K2GaAlSn4 (P21) was studied in DFT-HSE06, where its calculated energy gap equals 0.94 eV. dolomite-type MgSn(BO3)2 was studied in DFT-r2SCAN, where its formation enthalpy equals -2.52 eV/atom. Within DFT-HSE06, Zr3TiNb4O12N4 (P1) (remark: without LO-TO splitting) is found to have a highest phonon wavenumber at q = 0 (without LO–TO splitting) of 856 1/cm. Within r2SCAN+rVV10, the (013) facet of CsInSb4 (Pnma) is found to have a γ_surf of 0.51 J/m2. NaBa2CaHf3TaO12 (P1) (temperature: 300) was studied in DFT-r2SCAN, where its lattice thermal conductivity along the c axis at 300 K (BTE, r2SCAN) equals 1.84 W/m-K. TaNb2Sn (Ama2) (spin-orbit: if heavy) was studied in Eliashberg theory (on r2SCAN's linear response, with PBEsol's spin-orbit correction), where its ξ_clean (r²SCAN, incl. spin-orbit coupling correction, if any) equals 7 nm, its superconducting gap variation across the Fermi surface (r2SCAN, SOC-corrected where applicable) equals 36 % and its r2SCAN λ⟨ω²⟩ with spin-orbit correction where applied equals 349 meV². The (112) surface of TiTaB2 (I41md) was studied in DFT-r2SCAN, where its γ_surf equals 3.15 J/m2. Within r2SCANh, Cs2AgIn3Te6 (C2/c) is found to have a calculated energy gap of 2.02 eV. Within r2SCAN, at 300 K with vibrations, AlB2 (P6/mmm) is found to have an equilibrium volume at 300 K (r2SCAN + phonons) of 8.61 Å3/atom. Within DFT-r2SCAN, CoMn5N4 (P4/mmm) is found to have a calculated density of 6.28 g/cm³, an energy above the convex hull of competing phases of 39 meV/atom, an E_coh per atom of 4.49 eV/atom and a DOS at the Fermi level of 0.29 per eV per atom. CaZr2MoIn2 (P4/mmm) was studied in DFT-PBEsol, where its calculated density equals 6.89 g/cm³, its energy above the convex hull of competing phases equals 46 meV/atom and its DOS at the Fermi level equals 0.74 per eV per atom. LaPdSb (P63mc) was studied in DFT-r2SCAN, where its magnetic moment per atom equals 0.00 μ_B/atom. CaHfZrN3 (P3m1) (wavelength: 555, thickness: 200) was studied in DFT-PBEsol, where its minimum plasma energy over polarizations equals 2.33 eV, its intermediate principal plasma energy normalized to the largest equals 1, its energy width ΔE of the transparent range above the lowest plasmon resonance equals 0.00 eV, its reflectivity R(λ = 555 nm) equals 24 %, its negative of the ratio of the real to the imaginary part of the permittivity at 555 nm equals 0.00 and its CIE L* equals 57. CuIrO2 (R-3m) was studied in r2SCAN+U, where its K0 equals 193 GPa. Within HSEsol, GeSi2Se6 (C2/c) is found to have a static dielectric constant ε0 of 8.9. Within r2SCAN+rVV10, the (010) facet of ReAsSe (Pmn21) is found to have a γ_surf of 1.33 J/m2.